Calculated properties

CdMg4S3Te2 in Imm2, orthorhombic by PET-OMAD-S (machine-learned potential) -> bulk modulus 46 GPa